DFT results

HSE06 run on triclinic NbTaSrBaO₇ (P1, no. 1) (remark: doubtful: it includes the strain energy of another functional's geometry) finished: energy relative to the composition-weighted average of Sr₂TaNbO₇ and Ba₂TaNbO₇ in their Cm forms = 13.45 meV atom⁻¹